Within r2SCAN, barium indium oxide (Ba4InO) (space group Cmcm) is found to have a localised surface plasmon Q factor (−ε1/ε2) for 1550 nm light of 0.00, a reflectance at 1550 nm of 53 % and a reflectance difference between polarizations at 1550 nm of 2 points.